Simulation summary

| Crystal | Case | Method | Remark | Result |
|---|---|---|---|---|
| the reaction CH2NH2* → CHNH2* + H* on Al-terminated Ni2Al3(10-11) | - | harmonic transition-state theory on r²SCAN+rVV10//rev-vdW-DF2 | the same calculation in rev-vdW-DF2 missed its lab check on barriers | log10 k_f(200 °C) in s⁻¹ -3.1; log10 k_f(300 °C) in s⁻¹ -0.1; log10 k_f(400 °C) in s⁻¹ 2.0; log10 of the reverse rate constant in s⁻¹ at 300 °C, per site at unit coverages 2.9 |
| densified SiO2 glass | reaction Si-O + HCl → Si-Cl + H-O of one molecule with one Si-O bond, at one 1.62 Å bond picked as typical, with the attacked Si bonded to 4 O, and the leaving O to 2 Si at an angle of 139° to the bond | transition-state theory on r²SCAN+rVV10 | not checked against measurements; the glass is a bond-switching model; may be several orders of magnitude too high; the attacked bond doesn't fully break; no tunnelling or back reaction | log10(k/s⁻¹) at 25 °C, with the molecule already next to the bond -10.8; log10 of the reaction rate per bond in s⁻¹ at 25 °C, in equilibrium with the gas at 1 bar -31.7 |